First-principles data

The 197Au Mössbauer spectrum of AuAg2SiTe4 (I-42m) was studied in r2SCAN+rVV10, where its Au quadrupole splitting equals 0.85 mm/s, its Au-site V_zz equals 8.05 ×10²¹ V/m² and its quadrupole asymmetry parameter for gold equals 0.00. Sr3SiP4 (Pnma) was studied in r2SCAN shifted to the HSE06 gap, where its absorption coefficient at 589 nm from direct transitions equals 6.8 per μm.